Calculated properties

K3La3HfS8 (space group R-3m) | r2SCAN+rVV10 | dNN(Hf–S) 2.59 Å | dNN(La–S) 2.86 Å | dNN(K–S) 3.18 Å
SrCoRhO6 (space group P1) | r2SCAN+U | dNN(Co–O) 1.80 Å | dNN(Rh–O) 1.90 Å | dNN(Sr–O) 2.50 Å
C26H20MnN10O4S2 (space group P-1) | r2SCAN+rVV10 | dNN(Mn–N) 2.11 Å
Ca2YMg3 (space group P4/mmm) | r2SCAN | dNN(Y–Mg) 3.32 Å | dNN(Ca–Mg) 3.43 Å
SrSnV2O8 (space group C2/c) | r2SCAN | dNN(V–O) 1.65 Å | dNN(Sn–O) 2.02 Å | dNN(Sr–O) 2.59 Å
Cs3Pu2Br9 (space group P-3m1) | r2SCAN+rVV10 | dNN(Pu–Br) 2.76 Å | dNN(Cs–Br) 3.88 Å
BaLaSn3 (space group Cmcm) | r2SCAN | minimum Sn–Sn interatomic distance 2.83 Å | dNN(La–Sn) 3.28 Å | dNN(Ba–Sn) 3.69 Å
Li4MnTaO6 (space group C2) | r2SCAN+U | dNN(Mn–O) 1.91 Å | dNN(Ta–O) 1.97 Å | dNN(Li–O) 2.03 Å
Ce3NiGe2 (space group Pnma) | r2SCAN | dNN(Ni–Ge) 2.53 Å | dNN(Ce–Ni) 2.92 Å | dNN(Ce–Ge) 3.03 Å
Ca2AgIrO6 (space group P1) | r2SCAN | dNN(Ir–O) 1.89 Å | dNN(Ag–O) 2.13 Å | dNN(Ca–O) 2.24 Å
Ti2Rh3Zn2 (space group C2/m) | r2SCAN | dNN(Ti–Rh) 2.53 Å | minimum Zn–Zn interatomic distance 2.54 Å | dNN(Rh–Zn) 2.60 Å
ScCrO2Br2 (space group Pmm2) | r2SCAN+U+rVV10 | dNN(Cr–O) 2.01 Å | dNN(Sc–O) 2.04 Å | dNN(Cr–Br) 2.49 Å | dNN(Sc–Br) 2.64 Å
KGe2N3 (space group Cmc21) | r2SCAN | dNN(Ge–N) 1.78 Å | dNN(K–N) 2.70 Å
zinc hexafluorostannate (space group P-31c) | r2SCAN | dNN(Sn–F) 1.98 Å | dNN(Zn–F) 2.02 Å
Mg8Zn2Ga3 (space group Cmmm) | r2SCAN | dNN(Mg–Zn) 2.74 Å | dNN(Mg–Ga) 2.80 Å
KMnAsCl6 (space group P312) | r2SCAN+U+rVV10 | dNN(As–Cl) 2.50 Å | dNN(Mn–Cl) 2.53 Å | dNN(K–Cl) 3.08 Å
La2CoPd3As4 (space group P-4m2) | r2SCAN | dNN(Pd–As) 2.50 Å | dNN(Co–As) 2.54 Å | dNN(La–Co) 3.30 Å
Fr4Ag3F10 (space group I4/mmm) | r2SCAN | dNN(Ag–F) 2.13 Å | dNN(Fr–F) 3.10 Å
CoCrN2 (space group I-42d) | r2SCAN | dNN(Cr–N) 1.84 Å | dNN(Co–N) 1.94 Å
ordered Ga0.2Al0.8 (space group R-3m) | r2SCAN | minimum Al–Al interatomic distance 2.82 Å | dNN(Ga–Al) 2.84 Å
CaAu5In (space group I-4m2) | r2SCAN | dNN(Au–In) 2.72 Å | minimum Au–Au interatomic distance 2.81 Å | dNN(Ca–Au) 3.09 Å
FeIr2 (space group Cm) | r2SCAN | dNN(Fe–Ir) 2.59 Å | minimum Ir–Ir interatomic distance 2.65 Å
CuRuBr6 (space group C2/m) | r2SCAN+rVV10 | dNN(Cu–Br) 2.42 Å | dNN(Ru–Br) 2.42 Å
K3Cu2PdF9 (space group P4/mmm) | r2SCAN+U | dNN(Cu–F) 1.89 Å | dNN(Pd–F) 2.09 Å | dNN(K–F) 2.81 Å